Computed values

Sr2MgBiSb (Cmc21) / r2SCAN and r2SCAN+rVV10 (remark: signs depend on the cell's orientation) / ionic contribution to the clamped EO tensor element r23: 0.89 pm/V / ionic contribution to the clamped EO tensor element r42: 0.32 pm/V / ionic contribution to the clamped EO tensor element r51: -0.09 pm/V / ionic contribution to the clamped EO tensor element r33: -1.24 pm/V / ionic contribution to the clamped EO tensor element r13: 0.44 pm/V
ScIn3S6 (R3) / r²SCAN (remark: signs depend on the cell's orientation) / ionic contribution to the clamped EO tensor element r11: -0.83 pm/V / ionic contribution to the clamped EO tensor element r13: 0.55 pm/V / ionic contribution to the clamped EO tensor element r51: 0.52 pm/V / ionic contribution to the clamped EO tensor element r33: -0.64 pm/V / ionic contribution to the clamped EO tensor element r22: 0.42 pm/V / ionic contribution to the clamped EO tensor element r41: 0.05 pm/V
15R-ZnS / r²SCAN (remark: signs depend on the cell's orientation) / ionic contribution to the clamped EO tensor element r33: -0.46 pm/V / ionic contribution to the clamped EO tensor element r13: 0.29 pm/V / ionic contribution to the clamped EO tensor element r51: 0.28 pm/V / ionic contribution to the clamped EO tensor element r22: -0.07 pm/V
orthorhombic K3SbS4 / r2SCAN and r2SCAN+rVV10 (remark: signs depend on the cell's orientation) / ionic contribution to the clamped EO tensor element r13: -0.49 pm/V / ionic contribution to the clamped EO tensor element r51: 0.16 pm/V / ionic contribution to the clamped EO tensor element r42: -0.24 pm/V / ionic contribution to the clamped EO tensor element r23: -1.14 pm/V / ionic contribution to the clamped EO tensor element r33: -0.27 pm/V